Calculated properties

We ran r²SCAN on TaScCaBaO6 (F-43m, No. 216) and found that its conduction-band effective mass is 0.58 mₑ.
We ran r²SCAN on CdSnSeO6 (P312) and found that its hole conductivity effective mass (directional harmonic mean) is 1.388 mₑ.
When Ru2VZr (P4/mmm, No. 123) is calculated with LDA (VWN), the magnetization M is 0.13 μB/atom.
We ran LDA on AlGe (P-1) and found that its mean atomic volume is 20.7 Å3/atom.
We ran HSE06 on Ba3Cd3SbAs2H3 (R3) and found that its E_form is -0.74 eV/atom.
We ran HISS on Ga2Sr3Se6 (I4/mmm, No. 139) and found that its density of states within about 0.4 eV of the Fermi energy is 0.134 states/eV per atom.
When Fe4TiS4 (I4/m, No. 87) is calculated with LDA (remark: doubtful: it includes the strain energy of another functional's geometry), the E_form is -0.55 eV/atom.
We ran PBEsol on MoV5 (P4/mmm, No. 123) (remark: without LO-TO splitting) and found that its top zone-centre optical mode is 286 1/cm.
When BAl4As4Sb (I-4m2, No. 119) ([100]–[001] shear strain: +4.5%) is calculated with r²SCAN, the calculated band-gap energy is 0.55 eV.
When ZnAuLa2Si2 (P-6m2, No. 187) is calculated with PBEsol, the E_form is -0.75 eV/atom.
When WRuCN (Pmn2_1, No. 31) is calculated with PET-OMAD-S (machine-learned potential), the mean atomic volume is 10.2 Å3/atom.
We ran PET-MAD-S 1.6 (machine-learned potential) on Pb3Sn2Se6 (C2, No. 5) (remark: without LO-TO splitting) and found that its top zone-centre optical mode is 163 1/cm.
When Ge2As2S2Te3 (R3m, No. 160) is calculated with rVV10, the lowest zone-center optical phonon frequency (negative if imaginary) is -81.46 1/cm.
We ran PBEsol on Cu8Rh (I4/mmm, No. 139) and found that its density of states within about 0.2 eV of the Fermi energy is 0.448 states/eV per atom.
We ran PET-OMAD-S (machine-learned potential) on Al2SrTe4 (I422, No. 97) and found that its Voigt–Reuss–Hill shear modulus is 17.13 GPa, its polycrystalline Young's modulus (Hill) is 42.21 GPa, its elastic modulus C11 is 38.27 GPa, its elastic modulus C12 is 18.40 GPa, its elastic modulus C13 is 14.66 GPa and its elastic modulus C33 is 69.72 GPa.
When Ga3AgSc2 (P3m1, No. 156) is calculated with PBEsol, the K_0 is 91 GPa.